Simulation summary

Task: estimate the r2SCAN result for V$_{5}$TiC$_{4}$ in P4/m, No. 83.
Answer: formation energy -0.46 eV atom⁻¹

Task: estimate the MACE-MPA-0 (machine-learned potential) result for CrFePt6 in P4/mmm (-1.6% biaxial strain in the (110) plane).
Answer: V/N 14.8 Å3/atom

Q: What does r2SCAN give for Pb3SnTe4 in C2/m (-0.5% biaxial strain in the (001) plane)?
A: The harmonic average of the effective mass of holes over crystal directions is 0.103 m₀, the ΔE vs. the undeformed cell is 0.481 meV per atom and the direction-averaged in-plane stress σ$_{ip}$ (positive for tension) is -0.438 GPa.

Task: estimate the r2SCAN result for Rb2I3BrF2 in I4mm.
Answer: calculated VBM–CBM gap 1.36 eV

Task: estimate the TM result for cadmium tin arsenide in Ama2, No. 40 (+1.5% (001) biaxial strain).
Answer: near-Fermi-level density of states (DOS, window half-width ≈ 0.4 eV) 0.131 states/eV per atom

Task: estimate the HSEsol result for Al$_{2}$Ga$_{4}$PSb$_{5}$ in P3m1, No. 156 (under uniaxial strain of +2.25% in the [1-100] direction).
Answer: calculated minimum direct band gap 0.210 eV

Q: What does PBEsol give for TiFeRhGe in F-43m (remark: without LO-TO splitting)?
A: The maximum zone-center phonon frequency (no LO-TO splitting) is 238 cm⁻¹.

Task: estimate the GW (G₀W₀@r2SCAN) result for SnTiLi$_{8}$O$_{8}$ in Amm2, No. 38.
Answer: calculated VBM–CBM gap 6.09 eV

Q: What does rVV10 give for SnHfS$_{2}$Se$_{2}$ in Cm, No. 8?
A: The minimum optical phonon frequency ω$_{min}$ at the Γ point (imaginary modes negative) is 43.39 cm⁻¹.

Task: estimate the MGGAC result for Ca4SbBr5 in C2/m.
Answer: calculated minimum direct band gap 2.127 eV

Q: What does EAM (force field) give for CuPd$_{4}$Pt$_{3}$ in I4/mmm, No. 139 (pressurized to 15 GPa)?
A: The V/N is 13.6 Å3/atom.

Task: estimate the r2SCAN+D3(BJ) result for S in C2/c (-0.75% biaxial strain in the (100) plane).
Answer: average electron effective mass 0.77 m₀